Simulation summary

At the DFT (r2SCAN) level, Ba2SrInO [P4/mmm] shows an out-of-plane (c-axis) ρλ product of 17.94 10⁻¹⁶ Ω m².

At the DFT (r2SCAN) level, Ti3MoRh2 [P4/mmm] (on the lattice of Ti3MoCu2) shows an out-of-plane (c-axis) ρλ product of 18.77 10⁻¹⁶ Ω m².

According to DFT (r2SCAN), LaPdGe2Si [I4mm] has an out-of-plane (c-axis) ρλ product of 43.24 10⁻¹⁶ Ω m².

At the DFT-PBEsol level, In2PtAg [P4/mmm] shows an out-of-plane (c-axis) ρλ product of 11.46 10⁻¹⁶ Ω m².

At the DFT-PBEsol level, Sc2SbO2 [I4/mmm] shows an out-of-plane (c-axis) ρλ product of 2238 10⁻¹⁶ Ω m².

At the DFT (r2SCAN) level, BaSrLi [I4mm] shows an out-of-plane (c-axis) ρλ product of 20.87 10⁻¹⁶ Ω m².

According to DFT (r2SCAN), LaCo2Ge2 [I4/mmm] has an out-of-plane (c-axis) ρλ product of 9.255 10⁻¹⁶ Ω m².

At the DFT (r2SCAN) level, Sr2MgCu [P4mm] (on the lattice of Sr2MgAg) shows an out-of-plane (c-axis) ρλ product of 17.23 10⁻¹⁶ Ω m².